Calculated properties

Calculations on a neutral Ge-site vacancy in Ag2MgGeO4 in I-4, No. 82 (Ge-rich) with r2SCAN yield a formation energy E_f of 9.41 eV.
Calculations on Co2GaGe in Fm-3m with r2SCAN yield a net spin moment of 0.36 μ_B/atom.
Calculations on ordered In1.5Al0.5O3 in Ia-3, No. 206 with r2SCAN+rVV10 yield a cell volume per atom of 11.8 A^3/atom.
With r2SCAN, we obtain for Mn2Pt5Ge in Cmmm a bulk modulus B_0 of 204 GPa.
Calculations on intermetallic LiRhBi2 in Cmcm, No. 63 with r2SCAN yield a net spin moment of 0.00 μ_B/atom.
Calculations on ordered CdTe0.2Se0.8 in P3m1, No. 156 with r2SCAN with spin-orbit coupling yield a r2SCAN spin splitting at the valence band maximum of 0.000 meV, a r2SCAN k-linear spin-splitting coefficient at the VBM of 0.00 eV Å, a Rashba contribution to the spin texture at the valence band edge (r2SCAN) of 0.00 %, a r2SCAN spin splitting at the conduction band minimum of 0.000 meV and a r2SCAN k-linear spin-splitting coefficient at the CBM of 0.01 eV Å.
Calculations on intermetallic U2Pt3Al in C2/m, No. 12 with r2SCAN yield a calculated electronic band gap of 0.00 eV.
With r2SCAN, we obtain for the (01-11) surface of Pd2In2Ga in P-3m1 (remark: on (01−11), with the saddle 0.04 eV below the gas) a r2SCAN H2S(g) dissociative chemisorption barrier of 0.00 eV.
With r2SCAN, we obtain for an interstitial Ni atom in β-Ta3Ge a binding energy E_b of one inserted Ni atom of -1.96 eV, an excess volume of the cell with one added Ni atom over the pristine cell of 13.3 Å3 and a change in total magnetization of the cell upon insertion of one Ni atom of 0.00 Bohr magnetons.
With r2SCAN+rVV10, we obtain for the (22-1) surface of intermetallic Pb5Bi4 in C2/m, No. 12 a surface formation energy of 0.45 J/m^2.
With r2SCAN, we obtain for ZrFe3Ge2 in Pmmn a net spin moment of 1.02 μ_B/atom.
With r2SCAN, we obtain for Y4SeS3 in P63/mmc a theoretical density of 5.04 g cm⁻³, an energy above the convex hull of competing phases of -2 meV/atom, an E_coh of 5.69 eV/atom and an electronic DOS g(E_F) of 0.36 per eV per atom.
Calculations on Cd-site In in cadmium beryllium oxide (Cd3BeO4) in Pmn2_1, No. 31 with the study of a defect (r2SCAN, against HSE06's band edges) yield a defect formation enthalpy at mid-gap E_F under the growth conditions most favourable to the defect of -1.28 eV and a formation energy of the defect on its preferred site (Fermi level at midgap, most favourable chemical potentials) of -1.28 eV.
Calculations on intermetallic Th5Bi3 in P6_3/mcm, No. 193 with r2SCAN+rVV10 yield a theoretical density of 11.68 g cm⁻³, an energy above the convex hull of competing phases of 78 meV/atom, an E_coh of 5.45 eV/atom and an electronic DOS g(E_F) of 1.20 per eV per atom.
Calculations on the (111) surface of calcium thulium selenide (CaTm2Se4) in P2/m, No. 10 with the study of adsorption in HSE06+D4 (starting from r2SCAN's structures) yield an O adsorption energy (HSE06+D4) of 1.08 eV, a S adsorption energy (HSE06+D4) of -0.41 eV and a ΔE_O* − ΔE_S* at the HSE06-D4 level of 1.487 eV.
Calculations on the (001) surface of Ti2VMo2 in I4/mmm with the study of adsorption in HSE06+D4 (starting from r2SCAN's structures) yield a H adsorption energy (HSE06+D4) of -1.00 eV, a N adsorption energy (HSE06+D4) of -3.36 eV and a ΔE_H* − ΔE_N* at the HSE06-D4 level of 2.36 eV.